Simulation summary

| Crystal | Space group | experimental value | Functional | Remark | ΔE_f [eV atom⁻¹] |
|---|---|---|---|---|---|
| Cd1 I6 Rh1 Tl1 | P312 | - | DFT (PBEsol) | - | -0.60 |
| Ag2 Ba2 O1 S3 | Fmmm | - | HSE06 hybrid DFT | - | -1.10 |
| Hf2Ag | I4/mmm | - | r2SCAN meta-GGA | - | -0.11 |
| Cs2 H9 Ni3 Rb1 | R-3m | - | DFT-LDA | doubtful: it includes the strain energy of another functional's geometry | -0.29 |
| wurtzite MgSe | P63mc | MgSe (NaCl type (B1), Fm-3m): formation enthalpy = -272 kJ/mol (298 K) | RPA@r2SCAN | - | -1.52 |
| Pb7 Pd5 | I4mm | - | vdW-DF | doubtful: it includes the strain energy of another functional's geometry | -0.09 |
| Be3 Hg2 S6 Zn1 | P3m1 | - | MS0 | - | -0.67 |
| Li3RhO4 | Cmmm | - | DFT (PBEsol) | not the ground state | -1.50 |
| Re5Ga | Cmmm | - | MACE-MPA-0 (machine-learned potential) | - | 0.15 |
| pseudobrookite-type aluminium titanate | - | formation enthalpy = -2625.5 kJ/mol (298 K) | r2SCAN meta-GGA | - | -3.30 |
| ordered Ta0.2Nb0.8N | Amm2 | - | r2SCAN meta-GGA | - | -1.34 |
| V2C | P-31m | V2C (phase not stated): formation enthalpy = -35.4 kcal/mol (298 K) | DFT (PBEsol) | - | -0.55 |
| In1 P1 Y2 | R-3m | - | AM05 | doubtful: it includes the strain energy of another functional's geometry | -1.02 |
| Br4 Cs2 Mg1 | I4/mmm | - | r2SCAN+D3(BJ)-ATM | - | -2.10 |
| Ag1 Pt1 W1 | P4/nmm | - | HSE06 hybrid DFT | - | -0.13 |
| Ba1 Ca1 Ge2 Zn2 | Imm2 | - | DFT-LDA | - | -0.51 |
| Al2 N6 Sc3 Y1 | P-3m1 | - | vdW-DF2 | - | -1.62 |
| Cd4 S2 Se1 Te1 | P3m1 | - | revTPSS | - | -0.48 |
| Cd1 Mg1 S3 Zn1 | P1 | - | AM05 | doubtful: it includes the strain energy of another functional's geometry | -0.86 |
| Ga3 In1 P1 Sb3 | R3m | - | OFR2 | - | -0.19 |
| In2Ga2P3Sb | Cmm2 | - | r2SCAN meta-GGA | - | -0.31 |
| Al1 Ba1 H6 Na1 | F-43m | - | RPA@r2SCAN | - | -0.40 |
| La6Pb3O2 | I4/mmm | - | HSE06 hybrid DFT | - | -1.57 |
| Hf1 Mo1 Pd1 Zr1 | P4mm | - | HSE06 hybrid DFT | - | -0.47 |